First-principles data

Compound & Case & Functional & Remark & Adsorption energy (negative if bound) [eV] \\
\hline
GaP(110) (clean surface) & reaction GaCH3(g) → GaCH3* (adsorption of a growth species), 1.25 nm² cell & r2SCAN+rVV10 & not checked against measurements & -2.09 \\